Calculated properties

## a-SiO2 with a surface OH coverage of 4.1 per nm², reaction O-[C5H15N2Si]* + MoCl5 → O-MoCl4* + [C5H15N2Si]Cl at a full inhibitor layer of tris(dimethylamino)(methyl)silane (bound by SiMe(NMe2)3 + H* → SiC5H15N2* + C2H7N; 1.4 per nm²), surface cell area 1.45 nm²
r²SCAN+rVV10 results
remark: not checked against measurements; one patch of a glass that a learned potential made; the slab has a lower form
transition-state level, with the zero of energy at the separated reactants: 1.06 eV
reaction energy with the products still adsorbed, referenced to the separated reactants: -0.04 eV
E(separated products) − E(separated reactants): 0.30 eV